crystal; space group; system; functional; remark; result
TlScF4; P4/mmm; +2% uniaxial strain along [001]; PET-MAD-S 1.6 (machine-learned potential); -; "energy difference ΔE with respect to the unstrained lattice 1.600 meV atom⁻¹; longitudinal stress in uniaxial tension (+) or compression (−) 1.390 GPa"
Bi2SSeTe; -; free-standing 2D crystal, +0.75% equibiaxial in-plane strain; r2SCAN; -; "energy difference ΔE with respect to the unstrained lattice 0.909 meV atom⁻¹; avg. in-plane σ2D (tension > 0) 0.627 N/m"
zincite (zinc oxide); -; ε_[11-20] = +0.5%, uniaxial; PBEsol; -; "energy difference ΔE with respect to the unstrained lattice 0.104 meV atom⁻¹; longitudinal stress in uniaxial tension (+) or compression (−) 0.585 GPa"
Pb2NbZrO6; P4/mmm; -4.5% biaxial strain in the (001) plane; PBE; doubtful; energy difference ΔE with respect to the unstrained lattice 69.41 meV atom⁻¹
MgZnSi2O6; Cm; +0.5% biaxial strain parallel to (100); rigid-ion Morse (force field); -; "energy difference ΔE with respect to the unstrained lattice 0.443 meV atom⁻¹; mean biaxial stress (tension positive) 1.413 GPa"
FePtNi; P3m1; -0.8% biaxial strain parallel to (11-20); EAM (force field); -; "energy difference ΔE with respect to the unstrained lattice 1.278 meV atom⁻¹; mean biaxial stress (tension positive) -2.098 GPa"
Ca3Pb; Pm-3m; ε_[001] = -1.6%, uniaxial; PET-OMAD-S (machine-learned potential); -; "energy difference ΔE with respect to the unstrained lattice 1.143 meV atom⁻¹; longitudinal stress in uniaxial tension (+) or compression (−) -0.730 GPa"
YNbO4; P2/c; +1.5% biaxial strain in the (010) plane; PET-OMat-S+D3(BJ) (machine-learned potential); -; "energy difference ΔE with respect to the unstrained lattice 5.230 meV atom⁻¹; mean biaxial stress (tension positive) 4.380 GPa"